SrLa2Mg [Immm] by DFT (r2SCAN) → reflectance (450 nm) 56 %, reflectance (550 nm) 64 %, reflectance (633 nm) 66 %, reflectance (650 nm) 66 %
NbRuRhPt [Pmmm] by DFT (r2SCAN) → reflectance (450 nm) 65 %, reflectance (550 nm) 66 %, reflectance (633 nm) 66 %, reflectance (650 nm) 66 %
Pd2In2Sn [Pmmn] by DFT (r2SCAN) → reflectance (450 nm) 63 %, reflectance (550 nm) 61 %, reflectance (633 nm) 65 %, reflectance (650 nm) 65 %
Mg2Pd2In [R-3m] by DFT (r2SCAN) → reflectance (450 nm) 38 %, reflectance (550 nm) 49 %, reflectance (633 nm) 70 %, reflectance (650 nm) 72 %